## Si6VW2 in I4/mmm, (110) face, 6.7 Å slab
optB88-vdW results
density of electronic states g(E) within roughly 0.2 eV on either side of the Fermi level: 0.777 states/eV per atom

## Ni5Ta in C2/m, (100) face, 3.8 Å slab
optB88-vdW results
density of electronic states g(E) within roughly 0.2 eV on either side of the Fermi level: 1.435 states/eV per atom

## Ag2Mg6Pt in P-3m1
HSE12s results
density of electronic states g(E) within roughly 0.2 eV on either side of the Fermi level: 0.249 states/eV per atom

## AsNi3S, slab model of the (010) surface, ca. 13 Å thick, in the ordered crystal's own setting, outermost S sites occupied by O
HSE06 results
density of electronic states g(E) within roughly 0.2 eV on either side of the Fermi level: 0.429 states/eV per atom